DFT results

IrAsTe [P2$_{1}$3], (100)-oriented surface by r2SCAN+rVV10 → ionization potential (IP) 5.08 eV
TlO(OH) [Pmn2$_{1}$], (120)-oriented surface by r2SCAN+rVV10 → ionization potential (IP) 6.36 eV
TlAsO$_{4}$ [Cmcm], (112)-oriented surface by r2SCAN+rVV10 → ionization potential (IP) 7.83 eV
Al$_{3}$BC [P6$_{3}$/mmc], (10$\bar{1}$0)-oriented surface by r²SCAN → ionization potential (IP) 3.88 eV
BAs [P63mc], (11-20) surface by r2SCAN+rVV10 → ionization potential (IP) 5.36 eV
Gd$_{4}$Si$_{2}$O$_{7}$S$_{3}$ [I4$_{1}$/amd], (001)-oriented surface by r²SCAN → ionization potential (IP) 6.07 eV
Tb$_{2}$S$_{3}$ [Pnma], (100)-oriented surface by r²SCAN (remark: 4f levels left out) → ionization potential (IP) 6.42 eV
Sr$_{3}$SiO$_{5}$ [P4/ncc], (100)-oriented surface by r2SCAN+rVV10 → ionization potential (IP) 3.61 eV
Hf9Ta7N24 [R-3], (40-41) surface by r²SCAN → ionization potential (IP) 5.51 eV
Na$_{3}$Mg$_{2}$SbO$_{6}$ [C2/m], (131)-oriented surface by r²SCAN → ionization potential (IP) 4.80 eV
LaBiSe [P4/nmm], (111)-oriented surface by r2SCAN+rVV10 → ionization potential (IP) 3.68 eV
Li$_{3}$VSe$_{4}$ [I$\bar{4}$2m], (001)-oriented surface by r²SCAN → ionization potential (IP) 6.43 eV